Calculated properties

Within r²SCAN+rVV10, a neutral P atom on As's site in bare AlAs(110) (1.36 nm² slab cell) is found to have an average P-host bond distance d_avg (surface atomic layer) of 2.34 Å, a mean P–host bond distance with P in the 2nd atomic layer of 2.39 Å, a mean P–host bond distance with P in the 3rd atomic layer of 2.40 Å, an average phosphorus–host bond distance in the fourth atomic layer of 2.39 Å and an average P–host bond length for P in the sixth atomic layer of 2.39 Å. the Co adatom on pseudomorphic 2 ML Ir/Ru(0001) was studied in r²SCAN+rVV10 (remark: the added element's arrangement is assumed), where its d(ad–Ir), shortest, most stable site equals 2.42 Å, its elevation above the unadsorbed surface's outermost atom at the energetically lowest site equals 1.84 Å, its Bader charge at the most stable site equals 0.51 e, its abs(m_s) of the adatom from Hirshfeld partitioning, lowest-energy adsorption site equals 2.27 μB and its E(hcp) − E(fcc) equals -0.056 eV. Within optB88-vdW//rev-vdW-DF2, SiH2I adsorbed on a silicon-terminated NbSi2(10-12) slab precovered with 9.1 chlorine atoms per nm² (simulation cell of 1.53 nm² in the surface plane) (remark: the same calculation in rev-vdW-DF2 missed its lab check on clean surfaces; the surface itself rearranges; the layer rearranges into a higher form than its reference, and a lower one may exist; a bond is so stretched that an adsorbate may be little more than its pieces; the layer has a lower arrangement that the search missed; the search may have missed a lower arrangement of the layer; may include a further rebuilding of the surface; the clean surface was searched harder than the layer) is found to have an adsorption energy difference from the bare surface (positive if weaker) of 0.82 eV. Within PBE0-D3(BJ) on r²SCAN+rVV10 geometries, the reaction Hf-O + HCl → Hf-Cl + H-O of one molecule with one Hf-O bond in Hf2Si2O5N2 in non-crystalline form (at the bond with the lowest TS energy found) (remark: barely checked against measurements; a learned potential made the glass; probably about 0.2 eV too low, to judge by coupled cluster on molecules; the search is unsure in glasses with a metal; the molecule may have easier ways to react; the attacked bond doesn't fully break) is found to have an activation energy relative to the molecule's lowest-energy state next to the bond of 0.08 eV.